{"compound": "Sr3(BH4)3(BO3)", "space_group": "Cmc21", "method": "r²SCAN", "average volume per atom [A^3/atom]": 11}
{"compound": "La2Ir3Al9", "space_group": "Cmcm", "method": "r²SCAN", "real part ε1 of the complex permittivity for 633 nm light": 18, "Im(ε) at 633 nm": 17}